Formula	Symmetry	Method	Remark	Mean atomic volume [Å³/atom]
trigonal Ga2NP	P3m1, no. 156	PET-MAD-S 1.6 (machine-learned potential)	-	15.6
hexagonal LiBaAs	P-6m2, no. 187	RPBE	-	28.8
HfCrTiN3	P3m1	MACE-MPA-0 (machine-learned potential)	not the ground state	9.8
hexagonal Rb3Mn2F9	P6_3/mmc, no. 194	PBE+U	-	17.6